Calculated properties

Compound, Symmetry, Functional, Result
Fr2RbBr3, P-3m1, r2SCAN+rVV10, theoretical minimum direct band gap 4.47 eV; theoretical Eg^SOC 4.27 eV; theoretical lowest direct energy gap with spin–orbit effects 4.28 eV
monoclinic FeCo₆, C2/m, DFT-r2SCAN, electric field gradient Vzz at Fe 0.40 ×10²¹ V/m²; EFG asymmetry parameter η at the Fe site 0.67
fcc PuH₂, -, DFT-r2SCAN, color coordinate L* 63; a* (CIELAB colour) 10; b* coordinate in CIELAB colour space 10; C*ab 14
Ag3CrO6, Cmc21, DFT-r2SCAN, stiffness coefficient c11 102 GPa; stiffness coefficient c12 46.7 GPa; stiffness coefficient c13 35.0 GPa; stiffness coefficient c22 61.4 GPa; stiffness coefficient c23 27.4 GPa; stiffness coefficient c33 94.7 GPa